First-principles data

Sn4S5 (space group I4/m, no. 87) | r²SCAN+rVV10 | shear modulus: 22 GPa | Young's modulus: 59 GPa
Sc2CuGa3 (space group Pmm2, no. 25) | r²SCAN+rVV10 | energy of formation: -0.61 eV/atom
La4Ru2I (space group R-3m, no. 166) | r²SCAN+rVV10 | energy of formation: -0.58 eV/atom
Ba8La15WO32 (space group R-3m, no. 166) | HSE06 | density: 5.75 g/cm³ | energy above competing phases: 65 meV/atom
Ba4Zn (space group I4/mmm, no. 139), (001) surface plane | RPBE | adsorption energy of H by RPBE: -0.49 eV
K2BaO2 (space group P-3m1) | r2SCAN | net moment: 0.00 μB/atom
MnCo3B4 (space group Pm, no. 6), (012) surface plane, slab: large | learned potential, on a structure that it relaxed and DFT didn't | adsorption energy of H by a learned potential, on a structure that it relaxed and DFT didn't: -0.389 eV | adsorption energy of CO by a learned potential, on a structure that it relaxed and DFT didn't: -1.35 eV | adsorption energy of H less that of CO by a learned potential, on a structure that it relaxed and DFT didn't: 0.96 eV
Y3Cu2Ga (space group P-3m1, no. 164) | r2SCAN | density: 5.95 g/cm³ | energy above competing phases: 42 meV/atom | cohesive energy: 4.21 eV/atom | states at Fermi level: 0.54 per eV per atom
Pb5HfTi4O15 (space group Cm, no. 8) | r²SCAN+U (remark: the crystal is unstable) | energy to give off O2: 4.91 eV per molecule
YAgIn2 (space group I4/mmm, no. 139) | r²SCAN+rVV10 | shear modulus: 39 GPa | Young's modulus: 98 GPa
Ca2GeO4 (space group Fd-3m, no. 227) | r2SCAN | energy of formation: -2.65 eV/atom
Ti5MoN6 (space group P6_3/mmc, no. 194) | r2SCAN | net moment: 0.00 μB/atom